Computed values

compound  symmetry  case  functional  remark  isotropic ¹⁷⁷Hf hyperfine coupling a [MHz]  axial ¹⁷⁷Hf hyperfine coupling b (A∥ = a + 2b) [MHz]
o-HfO₂  No. 29  silicon-oxygen pair (Si(Hf)–Oᵢ), charge +1, spin 1/2, about C1 symmetry, nucleus: Hf with 8 O at 2.03 to 2.87 Å, 2.87 Å from the atom with the most spin  DD-PBE0 on HSE06 geometries  the electron may be partly the host's own; the isotropic part lacks core polarization  -0.66  1.04